rhodium monosilicide [P2₁3, No. 198] was studied in PBEsol on rescaled r²SCAN geometries (remark: not checked against measurements), where its bulk ballistic conductance per unit area along [100] at room temperature equals 0.0982 ×10¹⁵ S/m².
Within ωB97M-V//ωB97X-D3(BJ), the gas-phase dissociative electron attachment e⁻ + CH3CF=CH2 → CH2=CF + CH3⁻ (parent molecule: 2-fluoropropene) (remark: not checked against measurements) is found to have a thermochemical threshold at 0 K of 4.54 eV.
The reaction O-[C3H9Si]* + WCl5 → O-WCl4* + [C3H9Si]Cl at a full inhibitor layer of (dimethylamino)trimethylsilane (bound by SiMe3(NMe2) + H* → SiC3H9* + C2H7N; 2.7 per nm²), less one molecule per cell, on amorphous Al₂O₃ with 7.2 OH/nm² (1.11 nm² supercell) was studied in HSE06-D3(BJ)//r²SCAN+rVV10 (remark: not checked against measurements; one patch of a glass that a learned potential made; the slab has a lower form), where its transition-state energy referenced to the reactants at infinite separation equals -0.21 eV, its activation energy from the adsorbed state equals 1.57 eV, its reaction energy with the products still adsorbed, referenced to the separated reactants equals -2.02 eV and its ΔE_rxn (separated reactants → separated products) equals -1.48 eV.
Mn solute at the (112̄1)[11̄00] symmetrical tilt grain boundary in hcp Ru (Ru substitutional site, 1.9 Å off the boundary plane, 1 solute/0.84 nm²) was studied in r²SCAN (remark: this method missed its lab check), where its energy of the segregated solute minus that of the solute on a substitutional site in bulk Ru equals -0.19 eV.
An O atom (bonded to 3 In; 3.22 Å from the defect) at interstitial H (charge +1; as a hydroxyl; nearest metals Zn at 2.3 Å, In at 2.6 Å, In at 2.7 Å, In at 2.8 Å and In at 2.8 Å) in amorphous indium zinc oxide with an atomic In:Zn ratio of 2:1 was studied in r²SCAN (remark: not checked against measurements; a learned potential made the glass; without the cell's charged background, about 0.2 eV higher per unit of positive charge; with the core hole its sign may differ), where its O 1s binding energy shift in the initial-state approximation, relative to the O mean in the pristine film equals -0.18 eV and its initial-state ΔBE(O 1s) vs. the same atom without the defect equals 0.21 eV.
the loss of one Cl atom from adsorbed MoO(CH₃)Cl₂ to the Mo(110) surface, leaving MoO(CH₃)Cl* and Cl* was studied in harmonic transition-state theory on r²SCAN+rVV10//rev-vdW-DF2 (remark: the same calculation in rev-vdW-DF2 missed its lab check on barriers; a bond is so stretched that an adsorbate may be little more than its pieces), where its log10(kf/s⁻¹) at 200 °C equals 10.4, its log10(kf/s⁻¹) at 300 °C equals 10.8 and its log10(kf/s⁻¹) at 400 °C equals 11.0.
The etch step (*CH2)2(*O)SiF + HF(g) + H2O(g) → (*CH2)(*O)SiF2 + *CH3 + H2O(g) (HF breaking the Si-C back bond, with H2O as the proton's relay; CH2 in place of two of the site's O neighbours) on α-cristobalite SiO₂(101) with 4.9 ≡Si-OH per nm² (one OH per surface Si bearing it) (1.63 nm² surface cell) was studied in transition-state theory on ωB97M-V//r²SCAN+rVV10 (remark: r2SCAN+rVV10 missed its lab check on barriers), where its log10 k_ads→TS (s⁻¹) at 25 °C, adsorbed state as reactant equals -24.8, its log10 k_ads→TS (s⁻¹) at 250 °C, adsorbed state as reactant equals -9.0 and its log10 k_ads→TS (s⁻¹) at 600 °C, adsorbed state as reactant equals -0.6.
Within r²SCAN, cleavage along the (111) plane of carbon [Fd3̄m, No. 227] (cleaved between atomic layers spaced 1.54 Å apart) is found to have a maximum local magnetic moment at a rigid opening of 1.05 Å of 0.30 μB, a maximum local magnetic moment at a rigid opening of 1.4 Å of 0.47 μB, a maximum local magnetic moment at a rigid opening of 1.9 Å of 0.52 μB, a maximum local magnetic moment at a rigid opening of 2.6 Å of 0.54 μB, a maximum local magnetic moment at a rigid opening of 3.6 Å of 0.54 μB and a maximum local magnetic moment at large rigid separation of 0.54 μB.
the reaction H2* + Cl* → HCl* + H* on Si/Ti-terminated C54-TiSi2(131) (axes a < b < c) was studied in rev-vdW-DF2 (remark: freeing the products takes more than this barrier; a reactant or product has no intact minimum), where its dTS(H–H) of the breaking bond equals 1.48 Å, its H-Cl bond length in the transition state (forming bond) equals 1.40 Å, its imaginary frequency of the transition state (magnitude, rigid slab) equals 180 cm⁻¹, its Bader charge on the adsorbate in the transition state (net) equals -0.62 e and its ΔE_ZPE‡ for the forward reaction equals -0.08 eV.
Within HSE06 on r²SCAN geometries, an In atom (neighbours O at 2.03, 2.12, 2.17 and 2.32 Å; nearest metal Zn at 2.96 Å; 1.89 Å from the defect) with the most spin in its sphere at an O vacancy (charge +1; the missing O was bonded to 1 In and 3 Zn; nearest metals In at 1.9 Å, Zn at 2.3 Å, Zn at 2.3 Å, Zn at 2.5 Å and Ga at 3.8 Å) in a-InGaZnO₄ (low density, 5.24 g/cc) (remark: a learned potential made the glass; this form is never the stable one in HSE06) is found to have a spin-up minus spin-down s-electron count in the atomic PAW sphere of 0.121 electrons, a p-electron spin moment of the atom within its PAW sphere of 0.068 electrons and a spin-up minus spin-down d occupation in the atom's PAW sphere of 0.006 electrons.
Within r²SCAN+rVV10, a freestanding (111)-oriented monoclinic Hf₀.₅Zr₀.₅O₂ (P21/c) thin film with a thickness of 3 cation layers (Hf/Zr/Hf/Zr plane sequence, 4 O replaced per side per 49 Å² cell, with 2 F for every O removed) (remark: not checked against measurements) is found to have an interlayer spacing between cation layers 1 and 2 (numbered from the surface, averaged over both faces) of 2.906 Å.
Within r²SCAN+rVV10, one Mo atom on free-standing pristine monolayer 1T-PtS2 (at the transition state for passing through) is found to have a deformation energy, E_def, of the 2D sheet of 2.67 eV.
Within PBEsol, diffusion of the pair of substitutional Ge and a vacancy on Si sites along the Σ19 (331)[1-10] symmetric tilt grain boundary in diamond-cubic Si (defect charge state 0) (remark: not checked against measurements; not relaxed in its magnetic state) is found to have an activation energy for migration along [11̄0] of 1.19 eV, an activation energy for migration along [116̄] of 1.65 eV, a lowest activation energy for migration along the boundary minus that in the bulk of 0.84 eV and a migration barrier in the easiest direction minus the bulk's, plus the segregation energy of -0.07 eV.
Within r²SCAN, 3C-SiC (space group F-43m) doped with 1.8×10²¹ cm⁻³ As occupying 3.7% of the C sites (neutral dopants in a periodic supercell, undoped r2SCAN lattice parameters, without SOC) (remark: not checked against measurements) is found to have a Fermi level position above the conduction band edge of the undoped host in the rigid-band approximation (RBA) at the same electron count of 0.711 eV and a rigid-band DOS at EF of the host at the same n-type carrier concentration of 4.3e+21 per eV per cm³.
the dissociation of gaseous Rh(SiH₃)(CO)₃⁻ into Rh(SiH₃)(CO)₂⁻ and CO was studied in ωB97M-V//ωB97X-D3(BJ) (remark: not checked against measurements), where its fragmentation energy at 0 K equals 1.23 eV.
An O atom (bonded to 2 In and 1 Ga at 1.84 to 2.12 Å) in amorphous In-Ga-Zn oxide (In:Ga:Zn = 4:2:3) (defect-free, quenched sample 5) was studied in LAK on r²SCAN geometries (remark: such values missed their lab check; a learned potential made the glass), where its C_Q(¹⁷O) equals 4.42 MHz.
polar orthorhombic ZrO₂ whose cation sites are 3.12% Gd and 3.12% Ga, with 1.56% of the O sites vacant to compensate (no applied stress, one SQS realization with cell contents Zr₃₀GdGaO₆₃) was studied in r²SCAN+rVV10, where its effective coordination number of Gd equals 6.8, its mean bond length around Gd equals 2.295 Å, its effective coordination number of Zr equals 6.6, its mean bond length around Zr equals 2.143 Å, its effective coordination number of Ga equals 4.3 and its mean bond length around Ga equals 1.935 Å.
Bis(ethylcyclopentadienyl)ruthenium adsorbed on a full inhibitor layer of butylphosphonic acid (bound by BuPO3H2 + OH* → PC4H10O3* + H2O; 4.5 per nm²), less one molecule per cell, on hydroxylated monoclinic ZrO₂(1̄11) facet bearing 4.5 bridging OH groups per square nanometer (1.33 nm² supercell) was studied in ωB97M-V//r²SCAN+rVV10 (remark: not checked against measurements; the reference layer relaxed to a lower form), where its adsorption energy of the intact molecule, negative when bound equals -1.12 eV.
gaseous CoCp(CO)(NH3) (name: ammine(carbonyl)(cyclopentadienyl)cobalt) was studied in ωB97M-V//ωB97X-D3(BJ) (remark: a ground state's spin is unsure), where its cobalt 3d content of the orbital vacated by vertical electron removal equals 44 %, its carbon 2p content of the orbital vacated by vertical electron removal equals 41 %, its nitrogen 2p content of the orbital vacated by vertical electron removal equals 5 % and its RMS radius of the vertically ionized orbital equals 1.8 Å.
Within transition-state theory on optB88-vdW//r²SCAN+rVV10, the reaction SiMe3(NHSiMe3) → C6H18NSi2* + H* (by C-H scission; SiMe3(NHSiMe3) = hexamethyldisilazane) on clean Cu(111) (in-plane cell area 0.88 nm², pressure of the gas 10 Pa) (remark: r2SCAN+rVV10 missed its lab check on sticking probabilities; assumes that the H is carried off; crowded by its periodic images) is found to have a log₁₀ of the net reaction rate per surface site (s⁻¹) at 150 °C, side reactions ignored of -6.8, a log₁₀ of the net reaction rate per surface site (s⁻¹) at 250 °C, side reactions ignored of -5.6, a log₁₀ of the net reaction rate per surface site (s⁻¹) at 350 °C, side reactions ignored of -4.8 and a log₁₀ of the net reaction rate per surface site (s⁻¹) at 450 °C, side reactions ignored of -4.2.
the reaction Al(CH3CH(CH2)CH3)3I* + Cu* → Al(CH3CH(CH2)CH3)2I* + Cu(CH3CH(CH2)CH3)* on Al-terminated θ-CuAl2(001) was studied in harmonic transition-state theory on optB88-vdW//rev-vdW-DF2 (remark: the same calculation in rev-vdW-DF2 missed its lab check on barriers; the saddle is only one stage's, and another may be higher; DFT didn't follow the whole path; the saddle is mainly another motion than the bond's breaking), where its common logarithm of the rate constant of the back reaction in s⁻¹ per site, at 300 °C and unit coverages equals 4.3.
the gas-phase reaction GeF(OH)3 → Ge(OH)3 + F was studied in a collision-limit estimate on PBE0-D3(BJ) (remark: not checked against measurements), where its log10 of the upper limit to the high-pressure-limit rate constant (s⁻¹) at 200 °C equals -40.1, its log10 of the upper limit to the high-pressure-limit rate constant (s⁻¹) at 300 °C equals -30.1 and its log10 of the upper limit to the high-pressure-limit rate constant (s⁻¹) at 400 °C equals -23.1.
Within r²SCAN+rVV10, the etch step (*Ge)2(*GeH)SiH + H(g) → (*Ge)(*GeH)SiH2 + *Ge• (H• breaking the Si-Ge back bond, from the Si side) on (100) surface of Si₀.₅Ge₀.₅ in the 2×1 reconstruction with one H at each end of every dimer (at a site with one Si that starts bonded to H at 1.49, Ge at 2.38, Ge at 2.39 and Ge at 2.45 Å, whose 2.39 Å bond breaks, 1.22 nm² cell) (remark: this method missed its lab check on barriers; no saddle was found; one random arrangement of the alloy; semilocal DFT tends to lower or remove radicals' barriers) is found to have an activation energy barrier with the start of the path taken as zero of 0.00 eV.
Within CCSD(T)//PBE0-D3(BJ), the gas-phase reaction Nb(OEt)5 + HF → NbF(OEt)4 + EtOH (remark: not checked against measurements) is found to have a molar enthalpy of reaction, Δ_rH_m, at 298 K of -33.0 kJ mol⁻¹.